Simulation summary

DyCl3 (space group Cmcm, #63), holes by r2SCAN+SOC -> 300 K Seebeck coefficient when doped to 1e+18 carriers per cubic centimeter 575 μV K⁻¹, 300 K Seebeck coefficient when doped to 1e+19 carriers per cubic centimeter 378 μV K⁻¹, 300 K Seebeck coefficient when doped to 1e+20 carriers per cubic centimeter 190 μV K⁻¹, 300 K Seebeck coefficient when doped to 1e+21 carriers per cubic centimeter 61 μV K⁻¹
Ge8Se7S (space group P-1), electrons by r2SCAN+SOC (remark: The undoped crystal's own electrons and holes change the coefficient by 10 μV/K or more up to 10¹⁸ per cm³ at 900 K, and the second set's often at heavier doping and lower temperature too. Those values hang on the gap, and on giving electrons and holes the same relaxation time. r2SCAN usually makes a gap too narrow. HSE06 gives these bands a gap of 1.39 eV) -> 300 K Seebeck coefficient when doped to 1e+18 carriers per cubic centimeter -459 μV K⁻¹, 300 K Seebeck coefficient when doped to 1e+19 carriers per cubic centimeter -271 μV K⁻¹, 300 K Seebeck coefficient when doped to 1e+20 carriers per cubic centimeter -144 μV K⁻¹, 300 K Seebeck coefficient when doped to 1e+21 carriers per cubic centimeter -29 μV K⁻¹
MgCuP (space group Pnma, #62), holes by r2SCAN+SOC (remark: The undoped crystal's own electrons and holes change the coefficient by 10 μV/K or more up to 10¹⁸ per cm³ at 300 K, up to 10¹⁹ at 600 K and up to 10²⁰ at 900 K, and the second set's often at heavier doping and lower temperature too. Those values, of which some even have their sign reversed, hang on the gap, and on giving electrons and holes the same relaxation time. r2SCAN usually makes a gap too narrow. HSE06 gives these bands a gap of 0.50 eV) -> 300 K Seebeck coefficient when doped to 1e+18 carriers per cubic centimeter 390 μV K⁻¹, 300 K Seebeck coefficient when doped to 1e+19 carriers per cubic centimeter 282 μV K⁻¹, 300 K Seebeck coefficient when doped to 1e+20 carriers per cubic centimeter 105 μV K⁻¹, 300 K Seebeck coefficient when doped to 1e+21 carriers per cubic centimeter 30 μV K⁻¹
Zr3SnO8 (space group P-43m, #215), electrons as charge carriers by r2SCAN+SOC -> 300 K Seebeck coefficient when doped to 1e+18 carriers per cubic centimeter -637 μV K⁻¹, 300 K Seebeck coefficient when doped to 1e+19 carriers per cubic centimeter -439 μV K⁻¹, 300 K Seebeck coefficient when doped to 1e+20 carriers per cubic centimeter -250 μV K⁻¹, 300 K Seebeck coefficient when doped to 1e+21 carriers per cubic centimeter -122 μV K⁻¹